Within r2SCAN meta-GGA, Ta₂Au (P4₂/mnm) is found to have a root-mean-square Fermi velocity of 2.35 10⁵ m/s, a plasma frequency along a of 1.83 eV, a plasma frequency along b of 1.83 eV and a plasma frequency along c of 3.61 eV.
Sc₃As₂S (Immm) was studied in r2SCAN meta-GGA, where its root-mean-square Fermi velocity equals 6.78 10⁵ m/s, its plasma frequency along a equals 3.83 eV, its plasma frequency along b equals 4.37 eV and its plasma frequency along c equals 4.21 eV.
Ti₄CN₃ (R-3m) was studied in r2SCAN meta-GGA, where its root-mean-square Fermi velocity equals 6.37 10⁵ m/s, its plasma frequency along a equals 6.54 eV, its plasma frequency along b equals 6.54 eV and its plasma frequency along c equals 5.54 eV.
Within r2SCAN meta-GGA, CaAu₄Al₂ (I4/mmm) is found to have a root-mean-square Fermi velocity of 8.86 10⁵ m/s, a plasma frequency along a of 5.94 eV, a plasma frequency along b of 5.94 eV and a plasma frequency along c of 4.97 eV.
zirconium disilicide (ZrSi₂) (Fddd) was studied in r2SCAN meta-GGA, where its root-mean-square Fermi velocity equals 7.93 10⁵ m/s, its plasma frequency along a equals 5.56 eV, its plasma frequency along b equals 5.87 eV and its plasma frequency along c equals 5.29 eV.
Within r2SCAN meta-GGA, D019 Ti₃In (P6₃/mmc) is found to have a root-mean-square Fermi velocity of 2.29 10⁵ m/s, a plasma frequency along a of 1.86 eV, a plasma frequency along b of 1.86 eV and a plasma frequency along c of 2.87 eV.
Within r2SCAN meta-GGA, Y₂ZrN₃ (P-3m1) is found to have a root-mean-square Fermi velocity of 8.02 10⁵ m/s, a plasma frequency along a of 5.20 eV, a plasma frequency along b of 5.20 eV and a plasma frequency along c of 3.53 eV.
MgHf₃N₄ (Pm-3m) was studied in r2SCAN meta-GGA, where its root-mean-square Fermi velocity equals 11.70 10⁵ m/s, its plasma frequency along a equals 6.71 eV, its plasma frequency along b equals 6.71 eV and its plasma frequency along c equals 6.71 eV.
Within r2SCAN meta-GGA, MoAl₄ (Cm) is found to have a root-mean-square Fermi velocity of 2.56 10⁵ m/s, a plasma frequency along a of 2.40 eV, a plasma frequency along b of 1.17 eV and a plasma frequency along c of 2.46 eV.
Within r2SCAN meta-GGA, Ag₅B₃ (I4/mcm) is found to have a root-mean-square Fermi velocity of 5.72 10⁵ m/s, a plasma frequency along a of 3.57 eV, a plasma frequency along b of 3.57 eV and a plasma frequency along c of 2.77 eV.
Within r2SCAN meta-GGA, 2H Cu₃Al martensite is found to have a root-mean-square Fermi velocity of 9.85 10⁵ m/s, a plasma frequency along a of 8.94 eV, a plasma frequency along b of 7.36 eV and a plasma frequency along c of 7.75 eV.
Ba₂In₂Bi₃ (Cmcm) was studied in r2SCAN meta-GGA, where its root-mean-square Fermi velocity equals 4.37 10⁵ m/s, its plasma frequency along a equals 2.55 eV, its plasma frequency along b equals 1.74 eV and its plasma frequency along c equals 2.77 eV.